Calculated properties

crystal; symmetry; case; method; remark; result
amorphous phase of In-Ga-Zn-O with 1:4:1 cation stoichiometry; -; "O atom (bonded to 2 Ga and 2 Zn; 3.05 Å from the defect) at an O vacancy (charge 0; the missing O was bonded to 1 In, 1 Ga and 2 Zn; nearest metals Zn at 1.7 Å, In at 1.7 Å, Zn at 1.8 Å, Ga at 2.4 Å and Ga at 3.6 Å)"; LAK on r²SCAN geometries; "such values missed their lab check; a learned potential made the glass"; ¹⁷O quadrupole coupling constant (C_Q) 4.84 MHz
amorphous In-Zn oxide (In:Zn = 5:1); -; "O atom (bonded to 3 In and 1 Zn; 3.18 Å from the defect) at an O vacancy holding two H (charge 0; as two H on metals; the missing O was bonded to 3 In; nearest metals In at 1.8 Å, In at 2.3 Å, In at 2.4 Å, In at 3.1 Å and In at 3.3 Å)"; DFT-r2SCAN; "not checked against measurements; a learned potential made the glass; with the core hole its sign may differ"; "initial-state oxygen 1s core-electron binding energy minus its mean value in the film without defects 0.70 eV; O 1s BE shift (initial state only, same atom, defective minus pristine) 0.16 eV"
amorphous phase of In-Ga-Zn-O with 3:1:1 cation stoichiometry; -; "In atom (bonded to 6 O; 3.51 Å from the defect) at an O vacancy holding one H (charge -1; as H on metal; the missing O was bonded to 2 In, 1 Ga and 1 Zn; nearest metals Zn at 2.0 Å, Ga at 2.1 Å, In at 2.3 Å, In at 2.5 Å and In at 3.2 Å)"; DFT-r2SCAN; "such values missed their lab check, which had only other elements; a learned potential made the glass; it may ionize in a larger cell; metals trap two of the electrons, and in HSE06 such forms are almost never as stable as charge +1"; "¹¹⁵In quadrupole coupling C_Q (eQV_zz/h) 236 MHz; electric field gradient asymmetry parameter 0.72"
H-terminated Ge(100)-(2×1) (one H per dimer atom); -; "etch step (*Ge)2Ge(OH)2 + H2O(g) + H2O(g) → (*Ge)Ge(OH)3 + *GeH + H2O(g) (H2O breaking the Ge-Ge back bond, with a second H2O as the proton's relay; once the site has reacted with 1 H2O), in-plane cell area of 1.28 nm²"; RPBE//r²SCAN+rVV10; r2SCAN+rVV10 missed its lab check on barriers; "activation energy from the adsorbed state 2.36 eV; transition-state energy minus the sum of the isolated reactant energies 1.96 eV; reverse activation barrier with respect to the adsorbed final state 1.24 eV"
monoclinic Ga2O3; -; Zr–vacancy defect pair (Zr_Ga–V_Ga), on a 4-coordinated Ga (⟨Ga–O⟩ = 1.84 Å) and a 6-coordinated Ga (⟨Ga–O⟩ = 2.00 Å), M = 1 μB (q = -1) and 0 μB (q = -2), metastable structure at q = -1, -2; DD-r²SCAN; "one charge is never the lowest (negative U); such values missed their lab check"; emission FWHM at 0 K for electron capture in charge state -1 0.59 eV
nitrogen dangling bond with two Si neighbours and one Ga neighbour plus an added H atom, near the interface of Si3N4 grown on the polar faces of GaN; -; interface 1 between GaN (Ga face, (0001)) and amorphous Si3N4, 1.4 Å into the Si3N4; DFT-r2SCAN; "one site in one model; a lower structure may be missing; not checked against measurements"; passivation reaction energy relative to H2 molecules, with the Fermi level at GaN midgap (negative if exothermic) -1.33 eV
amorphous phase of In-Ga-Zn-O with 1:3:2 cation stoichiometry; -; "Zn atom (bonded to 4 O; 2.59 Å from the defect) at interstitial H (charge -1; as H on metal; nearest metals Ga at 1.8 Å, In at 2.1 Å, Ga at 2.5 Å, Zn at 2.6 Å and Ga at 2.6 Å)"; HSE06 on r²SCAN geometries; "such values missed their lab check; a learned potential made the glass; usually not the lowest form at this charge"; ⁶⁷Zn quadrupole coupling constant (C_Q) 14.8 MHz
Si2N2O; Cmc21; O-on-N antisite (O_N), M_tot = 1 μ_B at q = 0, M_tot = 0 μ_B at q = -1, metastable state at q = -1; DFT-r2SCAN; "one charge is never the lowest (negative U); such values missed their lab check"; "E_rel (q = 0, from the q = -1 geometry) 1.42 eV; Huang–Rhys factor S for relaxation in charge state 0 from the geometry of charge state -1 26; effective vibrational quantum ħΩ at charge 0 along the generalized coordinate Q between charge states 0 and -1 48 meV; E_rel (q = -1, from the q = 0 geometry) 1.44 eV; Huang–Rhys factor S for relaxation in charge state -1 from the geometry of charge state 0 25; effective vibrational quantum ħΩ at charge -1 along the generalized coordinate Q between charge states 0 and -1 51 meV"
reaction SiH2Cl2* → SiHCl2* + H* on Si-terminated CoSi2(111) precovered with 2.7 Me-amd per nm²; -; 1.49 nm² cell, Me-amd: N,N'-dimethylacetamidinate; optB88-vdW//rev-vdW-DF2; "the same calculation in rev-vdW-DF2 missed its lab check on clean surfaces' barriers; the layer rearranges into a lower form than its reference; the layer has a lower arrangement that the search missed"; transition-state energy relative to the separately adsorbed products 0.75 eV
gaseous TaF5(thf); -; name: pentafluoro(tetrahydrofuran)tantalum; binary-encounter-Bethe (BEB) theory on G0W0 levels//ωB97X-D3(BJ); not checked against measurements; "total EI cross section (12 eV) 0.00905 Å²; total EI cross section (15 eV) 0.604 Å²; total EI cross section (20 eV) 4.28 Å²; total EI cross section (30 eV) 11.1 Å²; total EI cross section (50 eV) 17.9 Å²; total EI cross section (70 eV) 20.4 Å²"
periodically repeated stack of (100)-oriented TiO2 and SiO2 layers on a common anatase lattice; -; 3 and 1 cation planes in turn, stress-free, space group Pmma; DFT-PBEsol; not checked against measurements; calculated energy gap 1.85 eV
Si; -; Se–Zn defect pair (Se_Si–Zn_Si), charge +1, spin 1/2, about Cs symmetry, nucleus: Si with 4 Si at 2.35 to 2.37 Å, 2.35 Å from the atom with the most spin, mean of 2 alike; r²SCAN on HSE06 geometries; "probably depends on the cell's size; the isotropic part lacks core polarization"; "isotropic HFCC of ²⁹Si -8.00 MHz; axial spin-dipolar term b of the ²⁹Si A-tensor (A∥ = a_iso + 2b) -4.40 MHz"
β-Si3N4; -; Ge–H defect pair (Ge_Si–H_i), M_tot = 1 μ_B at q = -2, M_tot = 0 μ_B at q = -3, metastable state at q = -2; DFT-HSE06; "it has rearranged away from the named sites; one charge is never the lowest (negative U); the pair isn't bound at some charges; such values missed their lab check"; PL FWHM (0 K, hole capture, initial charge -3) 0.54 eV
an O vacancy with added N near the interface of amorphous HfO2 on amorphous SiO2; -; 2.7 Å into the amorphous HfO2 from interface 1; HISS; "one site in one model; the passivant doesn't stay bonded at the defect; the defect moves or rebonds away from this site; includes a wider rearrangement of the stack; the same calculation in HSE06 missed its lab check"; trap energy ET − EV for the +5/+4 transition, with respect to the a-HfO2 valence band 1.29 eV
lone Ge ad-atom on Hf(0001); -; -; transition-state theory on RPBE with PBEsol's prefactor; "the same calculation in r2SCAN+rVV10 missed its lab check on barriers; the slab's magnetism may be an artefact"; "single-path hopping rate in the most favorable direction at 25 °C 4e+07 s⁻¹; single-path hopping rate in the most favorable direction at 100 °C 3.6e+08 s⁻¹; single-path hopping rate in the most favorable direction at 250 °C 4.6e+09 s⁻¹; single-path hopping rate in the most favorable direction at 400 °C 1.9e+10 s⁻¹"
rock-salt PbSe; Fm-3m; F on Se's site, with the pure elements as reservoirs; r²SCAN+rVV10 with HSE06 band edges; not checked against measurements; "E_form (EF at midgap) -1.88 eV; preferred defect charge q with the electron chemical potential at mid-gap 1 e"
amorphous In2O3; -; "H atom (of a hydroxyl; nearest O at 0.985 and 1.82 Å; its O has In at 2.27 Å (which has 5 O), In at 2.30 Å (4 O), In at 2.31 Å (5 O)) at an O vacancy holding two H (charge +2; as one H on metal and a hydroxyl; the missing O was bonded to 3 In; nearest metals In at 2.2 Å, In at 2.3 Å, In at 2.4 Å, In at 3.2 Å and In at 3.2 Å)"; DFT-r2SCAN; "such values missed their lab check, which had only other elements; a learned potential made the glass"; "²H quadrupole coupling C_Q (eQV_zz/h) 0.231 MHz; electric field gradient asymmetry parameter 0.06"
amorphous Ga-Zn oxide (Ga:Zn = 1:1); -; "Ga atom (bonded to 4 O; 3.87 Å from the defect) at interstitial H (charge -1; as a hydroxyl; nearest metals Zn at 2.4 Å, Zn at 2.5 Å, Ga at 2.6 Å, Ga at 2.7 Å and Zn at 2.7 Å)"; HSE06 on r²SCAN geometries; "such values missed their lab check; a learned potential made the glass; metals trap two of the electrons; includes a lasting rearrangement of the glass"; quadrupole interaction constant C_Q of the ⁷¹Ga nucleus 21.4 MHz
Al–I bond scission in Al(Me-amd)I2* yielding Al(Me-amd)I* + I* on the Al/Ir termination of IrAl(110); -; Me-amd: N,N'-dimethylacetamidinate; harmonic transition-state theory on RPBE//rev-vdW-DF2; "an adsorbate has partly split; the barrier may be too low, as DFT didn't follow the whole path"; "log10 of the forward rate constant in s⁻¹ at 200 °C 11.5; log10 of the forward rate constant in s⁻¹ at 300 °C 11.8; log10 of the forward rate constant in s⁻¹ at 400 °C 11.9"
bare, unpassivated (001) surface of the monoclinic polymorph of HfO2; -; Al atom (bonded to 3 C, and to O of the surface) of intact adsorbed AlMe3, adsorbed at an areal density of 0.95/nm²; HSE06 ΔSCF on r²SCAN+rVV10 geometries; "not checked against measurements; the surface is metastable, as it has a lower form; at best metastable, as a reacted form is lower"; Al 2p3/2 BE shift from Al bound to 3 C in gas-phase TMA -1.13 eV
free-standing Hf0.5Zr0.5O2 slab (parent phase: tetragonal P42/nmc, orientation: (101), cation layers: 6); -; indexed on a 3.6 × 3.6 × 5.2 Å cell, Hf and Zr in alternate planes, 1×2 cell, bare, doped with 2 La for Hf and 1 O vacancy per 90 Å² cell, dopants in the outermost cation layer at the face with the lower vacuum level before doping; one-shot HSE06 on r²SCAN+rVV10 orbitals and geometries; not checked against measurements; solution energy (hexagonal La2O3 consumed, monoclinic HfO2 formed) -1.579 eV per La
α-cristobalite SiO2(101) with 4.9 single silanols per nm²; -; "band of the Si-O stretch of OH bonded to Si (mixed with the motion of the slab's own bonds; 5 modes per cell) at the reacting site after the step O-HfCl3* + Me2NNH2 → O-HfCl2(NHNMe2)* + HCl (earlier: HfCl4 binds at O-H and loses Cl as HCl), 1.6 nm² cell"; DFT-PBEsol; the product may have lower forms; average length of the stretching bonds 1.631 Å
grain-boundary diffusion of Ta along the Σ11 (113)[1-10] symmetric tilt boundary of fcc Rh; -; -; RPBE; the same calculation in r2SCAN missed its lab check; "diffusion barrier of the Ta_RhV_Rh pair along [1-10] 0.82 eV; diffusion barrier of the Ta_RhV_Rh pair along [33-2] 1.77 eV"
an extra Ga atom in amorphous La2O3; -; charge +3, mean over cells; HSE06 on r²SCAN geometries; "not checked against measurements; a learned potential made the glass"; migration energy barrier to a distance of 10 Å, referenced to the lowest site 3.36 eV
O vacancy near the interface of nitrided SiO2 on Si0.75Ge0.25(110) strained to Si; -; layer: amorphous SiO2, distance from interface 1: 3.4 Å, bonded atoms: 2 Si; DFT-HSE06; "one site in one model; one charge is only metastable; this method missed its lab check"; "Et − Ev (+2/+1), Si0.75Ge0.25 -0.20 eV; trap depth below the Si0.75Ge0.25 conduction band edge, +2/+1 transition 1.09 eV; trap energy ET − EV for the +2/+1 transition, with respect to the a-SiO2 valence band 3.62 eV; trap depth below the conduction band of amorphous SiO2, +2/+1 transition 3.86 eV; Et − Ev (+2/0), Si0.75Ge0.25 -0.97 eV; trap depth below the Si0.75Ge0.25 conduction band edge, +2/0 transition 1.86 eV"
indium zinc oxide (amorphous, 1 In per 2 Zn); -; metal atom (of those within 4 Å) whose 1s level changes most at interstitial H (charge +1); r²SCAN ΔSCF; "not checked against measurements; a learned potential made the glass; without the cell's charged background, about 0.2 eV higher per unit of positive charge; some sites include a lasting rearrangement of the glass"; "In 3d XPS binding-energy shift from the element's average in the defect-free film (mean over 6 In-occupied sites) 0.19 eV; lowest shift in In 3d core-electron binding energy (ΔCEBE) among 6 indium sites, measured from the indium mean in the defect-free film -0.02 eV; highest In 3d core-level shift among 6 In sites, relative to the mean In 3d binding energy of the defect-free film 0.46 eV"
bare RuAl(110); -; "C atom (in C14H17Ru; bonded to H and 2 C, and to 2 Ru of the surface) of reacted Ru(EtCp)2 (split into C14H17Ru (on Al and Ru) and H (on Ru)), coverage 1.00 per nm²"; RPBE ΔSCF on r²SCAN+rVV10 geometries; "not checked against measurements; other products may be lower"; core-level C 1s binding-energy shift (relative to C bonded to H, 2 C and Ru in gaseous Ru(EtCp)2, the higher in binding energy of 2 such, after adding the adsorbate-free surface's work function) -0.54 eV
amorphous phase of In-Ga-Zn-O with 10:1:1 cation stoichiometry; -; random O atom, without defects; r²SCAN with a full core hole; "such values missed their lab check; a learned potential made the glass"; "highest O K-edge XAS centroid among 56 sites (528–548 eV window, 1 eV broadening, aligned to the experimental peak of ZnO) 538.85 eV; 1σ width of the distribution of O K-edge spectral centroids over 56 absorbing sites 0.24 eV; mean O K-edge absorption centroid energy of the 5 O atoms bonded to 2 In and 1 Ga (window 528–548 eV, broadening 1 eV, energy scale calibrated to the measured peak of ZnO) 538.33 eV; mean O K-edge absorption centroid energy of the 3 O atoms bonded to 2 In and 1 Zn (window 528–548 eV, broadening 1 eV, energy scale calibrated to the measured peak of ZnO) 538.53 eV; center of gravity of the O K-edge absorption from 528 to 548 eV (mean of the 14 sites coordinated to 3 In, 1 eV broadening, energy scale calibrated to the measured ZnO peak) 538.27 eV; mean O K-edge absorption centroid energy of the 7 O atoms bonded to 3 In and 1 Ga (window 528–548 eV, broadening 1 eV, energy scale calibrated to the measured peak of ZnO) 538.44 eV"
a shorted capacitor of tetragonal (P4mm) BaTiO3 (001) on SrO-ended SrRuO3(001) and under Au(001); -; 17 cation planes thick, ending in TiO2, cubic perovskite SrRuO3 and fcc Au strained to fit the film, abrupt single-domain model, polarized away from the top interface; RPBE on r²SCAN+rVV10 geometries; "not checked against measurements; sensitive to the k-mesh; a band edge is near the Fermi level in r2SCAN+rVV10, so carriers may spill into the film"; electric field in the film perpendicular to the interfaces (positive in the polarisation direction) -0.2 MV/cm
GaN (gallium nitride); -; As–B defect pair (As_N–B_Ga), charge state +4, C1 symmetry; RPBE at r²SCAN's lattice; further local modes may be missing; mean B–N distance (defect B to 2 N neighbours) 1.458 Å
bare Al(111) surface; -; reaction SiHMe3 → SiMe3* + H* (dissociative adsorption), surface supercell of 1.10 nm²; RPBE//r²SCAN+rVV10; r2SCAN+rVV10 missed its lab check on barriers; "activation energy from the adsorbed state 1.00 eV; ΔE‡ measured from the infinitely separated reactants 1.18 eV; barrier for the reverse reaction 0.32 eV; overall energy barrier (largest rise from any state to a later one) 1.18 eV"
gaseous Ru(dmae)2; -; name: bis(2-dimethylaminoethoxo)ruthenium; G0W0@ωB97X-D3(BJ)//ωB97X-D3(BJ); "not checked against measurements; a ground state's spin is unsure"; "binding energy of occupied level 25 counted down from the HOMO, degenerate levels counted once 14.8 eV; binding energy of occupied level 26 counted down from the HOMO, degenerate levels counted once 15.8 eV; binding energy of occupied level 27 counted down from the HOMO, degenerate levels counted once 16.5 eV; binding energy of occupied level 28 counted down from the HOMO, degenerate levels counted once 19.0 eV; binding energy of occupied level 29 counted down from the HOMO, degenerate levels counted once 20.7 eV; binding energy of occupied level 30 counted down from the HOMO, degenerate levels counted once 23.1 eV"